Calculated properties

* Ga4TeSe3 in P3m1, [11-20] axis strained uniaxially by -2.4%: PBE+D3(BJ) mean transverse strain 0.511 %
* zinc-blende copper(I) bromide, [111] axis strained uniaxially by -1%: DFT-PBEsol (remark: doubtful) mean transverse strain 0.372 %
* B5AlN6 in R3, -1% uniaxial strain along [0001]: DFT-PBE mean transverse strain 0.133 %
* rutile HfO2 in P42/mnm, +3% uniaxial strain along [110]: DFT-PBEsol mean transverse strain -0.368 %
* TiTaTe4 in P-3m1, -1.5% uniaxial strain along [11-20]: PBE+D3(BJ) mean transverse strain 0.381 %
* TiHfSSe3 in P3m1, [11-20] axis strained uniaxially by -0.75%: PBE+D3(BJ) mean transverse strain 0.139 %
* Cu2LiNaSe2 in P4mm, [001] axis strained uniaxially by -3%: DFT-PBEsol mean transverse strain 0.790 %
* niobium pentoxide in Pbam, [010] axis strained uniaxially by -0.5%: DFT-r2SCAN mean transverse strain 0.351 %
* Al2CoIr in P4/mmm, [110] axis strained uniaxially by -2%: DFT-PBEsol mean transverse strain 0.518 %
* anatase-type tin dioxide in I41/amd, [110] axis strained uniaxially by -2%: DFT-PBEsol mean transverse strain 0.810 %
* Y2Sc2InN5 in R3m, -1.5% uniaxial strain along [0001]: DFT-PBEsol mean transverse strain 0.321 %
* NbZrN2 in P4/mmm, [110] axis strained uniaxially by -1%: DFT-PBE mean transverse strain 0.176 %